Computed values

When an O atom (bonded to 2 In and 1 Ga at 1.86 to 2.19 Å) in InGaZnO4 in the amorphous phase (no defects, quench #7) is calculated with LAK on r²SCAN geometries (remark: such values missed their lab check; a learned potential made the glass), the oxygen-17 quadrupolar coupling C_Q is 4.40 MHz.